DFT results

Q: What does r²SCAN give for rhombohedral ordered Sn$_{0.2}$Ge$_{0.8}$ (space group R3m) (at 1.5 GPa) (remark: without LO-TO splitting)?
A: The maximum zone-center phonon frequency (no LO-TO splitting) is 289 1/cm.

Task: estimate the BLYP result for monoclinic AuGeAs$_2$ (space group C2/m) (remark: without LO-TO splitting).
Answer: maximum zone-center phonon frequency (no LO-TO splitting) 235 1/cm

Task: estimate the PBEsol result for AuCu3Hg4 (space group P4/mmm) (on the lattice of AuCu3Zn4) (remark: without LO-TO splitting).
Answer: maximum zone-center phonon frequency (no LO-TO splitting) 277 1/cm

Task: estimate the PBEsol result for cubic NbTiSrBaO$_6$ (space group F-43m) (remark: without LO-TO splitting).
Answer: maximum zone-center phonon frequency (no LO-TO splitting) 759 1/cm

Task: estimate the PBEsol result for monoclinic Pd$_3$Pt$_6$ScY$_2$ (space group C2/m) ((010) in-plane biaxial strain of -1.5%) (remark: without LO-TO splitting).
Answer: maximum zone-center phonon frequency (no LO-TO splitting) 241 1/cm

Q: What does LDA give for base-centered orthorhombic (BCO) TiNi ((001) in-plane biaxial strain of -1.5%) (remark: without LO-TO splitting)?
A: The maximum zone-center phonon frequency (no LO-TO splitting) is 272 1/cm.

Task: estimate the PET-MAD-S 1.6 (machine-learned potential) result for tetragonal ZnPt$_2$MgBa (space group I-4m2) (remark: without LO-TO splitting).
Answer: maximum zone-center phonon frequency (no LO-TO splitting) 280 1/cm

Task: estimate the PBEsol+SOC result for cubic WO$_3$ ((111) in-plane biaxial strain of +3.6%) (remark: without LO-TO splitting).
Answer: maximum zone-center phonon frequency (no LO-TO splitting) 566 1/cm

Q: What does HSE06 give for orthorhombic CoB (space group Pnma) ((001) in-plane biaxial strain of -0.8%) (remark: without LO-TO splitting)?
A: The maximum zone-center phonon frequency (no LO-TO splitting) is 748 1/cm.

Q: What does r²SCAN give for triclinic ScInCu$_2$Se$_3$S (space group P1) (remark: without LO-TO splitting)?
A: The maximum zone-center phonon frequency (no LO-TO splitting) is 344 1/cm.

Task: estimate the rVV10 result for Zr2S3Te (space group P3m1) (remark: without LO-TO splitting).
Answer: maximum zone-center phonon frequency (no LO-TO splitting) 314 1/cm

Task: estimate the PBEsol result for tetragonal RhIrCuW (space group I-4m2) (remark: without LO-TO splitting).
Answer: maximum zone-center phonon frequency (no LO-TO splitting) 221 1/cm

Task: estimate the PBEsol result for In3NbS4 (space group I-43m) (remark: without LO-TO splitting).
Answer: maximum zone-center phonon frequency (no LO-TO splitting) 424 1/cm

Q: What does PBEsol give for cubic InPtZrLi (space group F-43m) (remark: without LO-TO splitting)?
A: The maximum zone-center phonon frequency (no LO-TO splitting) is 374 1/cm.

Q: What does PBEsol give for cubic YKFr$_2$I$_6$ (space group Fm-3m) (remark: without LO-TO splitting)?
A: The maximum zone-center phonon frequency (no LO-TO splitting) is 170 1/cm.

Task: estimate the SevenNet-0 (machine-learned potential) result for monoclinic Ag$_5$Ba$_2$SbSe$_5$S (space group Cm) (remark: without LO-TO splitting).
Answer: maximum zone-center phonon frequency (no LO-TO splitting) 208 1/cm

Task: estimate the r²SCAN result for trigonal InAg$_2$PdCo (space group P3m1) ((0001) in-plane biaxial strain of +0.8%) (remark: without LO-TO splitting).
Answer: maximum zone-center phonon frequency (no LO-TO splitting) 207 1/cm

Task: estimate the PET-OMAD-S (machine-learned potential) result for cubic AlKCs$_2$Cl$_6$ (space group Fm-3m) (remark: without LO-TO splitting).
Answer: maximum zone-center phonon frequency (no LO-TO splitting) 345 1/cm

Q: What does MACE-MPA-0 (machine-learned potential) give for rhombohedral Au$_2$MgBa (space group R-3m) (remark: without LO-TO splitting)?
A: The maximum zone-center phonon frequency (no LO-TO splitting) is 226 1/cm.

Q: What does PET-MAD-S 1.6 (machine-learned potential) give for orthorhombic Pd$_8$NbHf$_3$ (space group Immm) (remark: without LO-TO splitting)?
A: The maximum zone-center phonon frequency (no LO-TO splitting) is 203 1/cm.

Q: What does PET-OMat-S (machine-learned potential) give for LiCa2NS (space group P4/mmm) (remark: without LO-TO splitting)?
A: The maximum zone-center phonon frequency (no LO-TO splitting) is 655 1/cm.

Task: estimate the PBEsol result for trigonal Ga$_5$InAs$_6$ (space group P31m) (remark: without LO-TO splitting).
Answer: maximum zone-center phonon frequency (no LO-TO splitting) 267 1/cm

Q: What does PBEsol give for 2H-AlAuO$_2$ (space group P6$_3$/mmc) (remark: without LO-TO splitting)?
A: The maximum zone-center phonon frequency (no LO-TO splitting) is 773 1/cm.

Task: estimate the MACE-MPA-0 (machine-learned potential) result for CsK3S2 (space group P-4m2) (remark: without LO-TO splitting).
Answer: maximum zone-center phonon frequency (no LO-TO splitting) 169 1/cm